{"compound": "sulvanite Cu3TaS4", "system": "S_Cu^{0} center, cell size N_atoms = 32", "method": "r²SCAN", "net spin moment of the cell [μB]": 1, "largest spin moment on one atom [μB]": 0.195}
{"compound": "CaCN2", "space_group": "R-3m", "system": "B_C center, 1 of 8 replaced", "method": "r²SCAN", "net spin moment of the cell [μB]": 1, "largest spin moment on one atom [μB]": 0.265}
{"compound": "SnSi5C6", "space_group": "C2", "system": "neutral C interstitial, 36-atom cell", "method": "r²SCAN", "net spin moment of the cell [μB]": 2, "largest spin moment on one atom [μB]": 0.427}
{"compound": "Be3ZnO4", "space_group": "Amm2", "system": "N_O center (next to 4 Be), 1 of 16 replaced", "method": "GGA-PBEsol", "net spin moment of the cell [μB]": 1, "largest spin moment on one atom [μB]": 0.741}
{"compound": "ordered Mg0.2Hg0.8S", "space_group": "I-4m2", "system": "P_S center (site 2 of 3), 10% P-doped", "method": "HSE", "remark": "doubtful", "net spin moment of the cell [μB]": 0.000, "largest spin moment on one atom [μB]": 0.000}
{"compound": "ordered In0.25Ga0.75Se", "space_group": "P3m1", "system": "Zn_In center, 1 of 4 replaced", "method": "PBE+D3(BJ)", "remark": "doubtful", "net spin moment of the cell [μB]": 0.170, "largest spin moment on one atom [μB]": 0.008}
{"compound": "HfSF2", "space_group": "P4/mmm", "system": "V_F^{0} center, cell size N_atoms = 32", "method": "r²SCAN", "net spin moment of the cell [μB]": 1, "largest spin moment on one atom [μB]": 0.072}
{"compound": "alpha-WO3", "space_group": "P4/nmm", "system": "V_W^{0} center, cell size N_atoms = 32", "method": "GGA-PBE", "remark": "doubtful", "net spin moment of the cell [μB]": 0.270, "largest spin moment on one atom [μB]": 0.078}
{"compound": "rock salt PbSe", "system": "V_Pb^{0} center, cell size N_atoms = 32", "method": "DFT-LDA", "net spin moment of the cell [μB]": 0.000, "largest spin moment on one atom [μB]": 0.000}
{"compound": "SbTiNbO6", "space_group": "P-1", "system": "N substituting for O (site 4 of 6), 8.33% N", "method": "r²SCAN", "net spin moment of the cell [μB]": 1}
{"compound": "ordered Mg0.5Zn0.5Te", "space_group": "P-4m2", "system": "Ga_Zn center, 1 of 8 replaced", "method": "r²SCAN", "net spin moment of the cell [μB]": 0.926, "largest spin moment on one atom [μB]": 0.226}
{"compound": "BiSb3Te6", "system": "As substituting for Te (site 1 of 6) in a sheet, 1 in 12", "method": "GGA-PBEsol", "remark": "doubtful", "net spin moment of the cell [μB]": 0.332, "largest spin moment on one atom [μB]": 0.021}
{"compound": "pyrite-type HAlO2", "system": "P_O center, 1 of 16 replaced", "method": "PBE+D3", "net spin moment of the cell [μB]": 1, "largest spin moment on one atom [μB]": 0.795}
{"compound": "TiVO3", "space_group": "R3c", "system": "O_i^{0} center, cell size N_atoms = 40", "method": "GGA-PBEsol", "remark": "not the ground state; doubtful: the moment doesn't fit the electron count, so bands are partly filled on this k-mesh", "net spin moment of the cell [μB]": 13.22, "largest spin moment on one atom [μB]": 1.298}
{"compound": "SmScIr4", "space_group": "F-43m", "system": "Fe_Ir center, 25% Fe-doped", "method": "GGA-PBEsol", "net spin moment of the cell [μB]": 7.643, "largest spin moment on one atom [μB]": 5.220}
{"compound": "ordered Ge0.8Si0.2", "space_group": "P-1", "system": "H_i^{0} center, cell size N_atoms = 30", "method": "DFT-LDA", "remark": "doubtful", "net spin moment of the cell [μB]": 0.000, "largest spin moment on one atom [μB]": 0.000}